Computed values

LDA run on hexagonal InGaO₃ (P6₃/mmc), Zn substitutional on In, 1 out of 6 finished: total spin magnetic moment of the cell = 1.001 μB, maximum site-projected spin moment = 0.113 μB
GGA-PBEsol run on alpha-trisilicon tetranitride (P31c), Al substitutional on Si (site 1 of 2), 1 out of 12 (remark: doubtful) finished: total spin magnetic moment of the cell = 0.486 μB, maximum site-projected spin moment = 0.097 μB
PBE+D3(BJ) run on Ga5AlP6 (P3m1), Sn substituting for Ga (site 1 of 5), 20% Sn (remark: doubtful) finished: total spin magnetic moment of the cell = 0.284 μB, maximum site-projected spin moment = 0.036 μB
GGA-PBE run on ordered Hg₀.₅Cd₀.₅S (Cm), neutral Hg-site vacancy (site 2 of 3), supercell of 36 atoms (remark: doubtful) finished: total spin magnetic moment of the cell = 0.244 μB, maximum site-projected spin moment = 0.050 μB
GGA-PBEsol run on ZnIn₂S₄ (zinc thioindate) (I-4), Sn substitutional on In (site 1 of 2), x_Sn = 10% (remark: doubtful: the moment doesn't fit the electron count, so bands are partly filled on this k-mesh) finished: total spin magnetic moment of the cell = 0.750 μB, maximum site-projected spin moment = 0.113 μB
PBE+U run on NiBi₂TiS₆ (R3), Pb substitutional on Bi (site 2 of 2), 1 out of 8 (remark: not the ground state; doubtful: the moment doesn't fit the electron count, so bands are partly filled on this k-mesh) finished: total spin magnetic moment of the cell = 7.91 μB, maximum site-projected spin moment = 1.558 μB
LDA run on ZrSnS₂Se₂ (P3m1), As substitutional on S (next to 3 Sn), 1 out of 8 (remark: doubtful: the moment doesn't fit the electron count, so bands are partly filled on this k-mesh) finished: total spin magnetic moment of the cell = 0.738 μB, maximum site-projected spin moment = 0.228 μB
GGA-PBE run on ordered In₀.₂₅Ga₀.₇₅N (P6₃mc), neutral N-site vacancy (site 2 of 2), supercell of 32 atoms (remark: doubtful) finished: total spin magnetic moment of the cell = 0.121 μB, maximum site-projected spin moment = 0.016 μB
GGA-PBEsol run on cubic perovskite barium metastannate, Au substitutional on Ba, x_Au = 25% finished: total spin magnetic moment of the cell = 1 μB, maximum site-projected spin moment = 0.450 μB
r²SCAN run on stannite Cu2CdGeSe4 (I-42m), neutral Ge vacancy, 32-atom cell (remark: doubtful: the moment doesn't fit the electron count, so bands are partly filled on this k-mesh) finished: total spin magnetic moment of the cell = 0.528 μB, maximum site-projected spin moment = 0.028 μB
LDA run on NaCl-type strontium monotelluride, As substitutional on Te, 1 out of 16 (remark: doubtful) finished: total spin magnetic moment of the cell = 0.236 μB, maximum site-projected spin moment = 0.136 μB
LDA run on HfSnS₄ (P3m1), P substitutional on S (site 3 of 4), 1 out of 16 (remark: doubtful) finished: total spin magnetic moment of the cell = 0.075 μB, maximum site-projected spin moment = 0.012 μB
TPSS run on Na₆MnTe₄ (P6₃mc), Sb substitutional on Te (7-fold site), x_Sb = 12.5% finished: total spin magnetic moment of the cell = 9 μB, maximum site-projected spin moment = 4.164 μB
r²SCAN run on cubic gallium(III) antimonide, Cd substitutional on Ga, x_Cd = 12.5% (remark: doubtful) finished: total spin magnetic moment of the cell = 0.407 μB, maximum site-projected spin moment = 0.038 μB
GGA-PBEsol run on ordered AlSe₀.₅S₀.₅, neutral Al-site vacancy (next to 1 Al and 3 Se) in a sheet, supercell of 36 atoms (remark: doubtful: the moment doesn't fit the electron count, so bands are partly filled on this k-mesh) finished: total spin magnetic moment of the cell = 0.805 μB, maximum site-projected spin moment = 0.038 μB
r²SCAN run on 2H-carborundum (P6₃mc), Ga substitutional on Si, 1 out of 18 (remark: doubtful) finished: total spin magnetic moment of the cell = 0.331 μB, maximum site-projected spin moment = 0.031 μB
r²SCAN run on MnTiO₃ (manganese metatitanate) (R3c), vanadium substitutional on Ti, 1 out of 8 finished: total spin magnetic moment of the cell = 1 μB, maximum site-projected spin moment = 4.357 μB
AM05 run on Ga₃V₃N₈ (Pm), Si substitutional on N (site 3 of 8), 1 out of 16 finished: total spin magnetic moment of the cell = 3 μB, maximum site-projected spin moment = 0.647 μB
PBEsol+D3(BJ) run on ZnSnS3 (R3c), neutral Zn vacancy, 30-atom cell (remark: doubtful: the moment doesn't fit the electron count, so bands are partly filled on this k-mesh) finished: total spin magnetic moment of the cell = 1.589 μB, maximum site-projected spin moment = 0.128 μB
GGA-PBEsol run on ordered Sn₀.₅Si₀.₅O₂ (P2₁), F substitutional on O (site 3 of 8), 1 out of 16 (remark: doubtful) finished: total spin magnetic moment of the cell = 0.113 μB, maximum site-projected spin moment = 0.009 μB
LAK run on ordered In₀.₅Al₀.₅N (P3m1), neutral N-site vacancy (next to 1 Al and 3 In), supercell of 36 atoms (remark: doubtful) finished: total spin magnetic moment of the cell = 0.481 μB, maximum site-projected spin moment = 0.050 μB
PBE+D3(BJ) run on ordered Ge₁.₅Sn₁.₅N₄ (C2), neutral N-site vacancy (site 2 of 4), supercell of 28 atoms (remark: doubtful) finished: total spin magnetic moment of the cell = 0.443 μB, maximum site-projected spin moment = 0.045 μB
r2SCAN+D3(BJ) run on beta-gallium monoselenide, Sb substitutional on Se, 1 out of 16 (remark: doubtful) finished: total spin magnetic moment of the cell = 0.001 μB, maximum site-projected spin moment = 0.000 μB
GGA-PBE run on cubic Y2O3 (Ia-3), neutral Y vacancy (site 1 of 2), 40-atom cell finished: total spin magnetic moment of the cell = 3 μB, maximum site-projected spin moment = 0.353 μB